Simulation summary

ZrTa₂Ir₂Ga₂ in R3̄m / PET-OMat-S (machine-learned potential) / bulk modulus 140 GPa
LaMn₆Sn₄Ge₂ in P6/mmm / MACE-MPA-0 (machine-learned potential) / bulk modulus 79 GPa
Al2S3 in R-3c / hybrid DFT (HSE06) / bulk modulus 110 GPa
Cu₇Zn₂ in P6̄2m / DFT-PBEsol / bulk modulus 151 GPa